Computed values

* trigonal Al$_{2}$GaPAs$_{2}$ (P3m1), (11-20) face, 4.0 Å thick: HSE06@PBE calculated E$_{g}$ 2.6 eV
* ferroelectric LiNbO3 (R3c), neutral Nb-on-Li antisite, 40-atom cell: r2SCAN total spin moment m$_{s}$ of the cell 2 μB, maximum site-projected spin moment 0.527 μB